compound; space group; measured; functional; result
Zr2InC MAX phase; P6_3/mmc; density = 7.1 g/cm³ (theoretical density from lattice parameters); r2SCAN+rVV10; "density 7.04 g/cm³; energy above competing phases -32 meV/atom; cohesive energy 6.43 eV/atom; states at Fermi level 0.26 per eV per atom"
hexagonal CaAs2O6; P6_3/mcm; -; r²SCAN; "density 4.57 g/cm³; cohesive energy 4.69 eV/atom"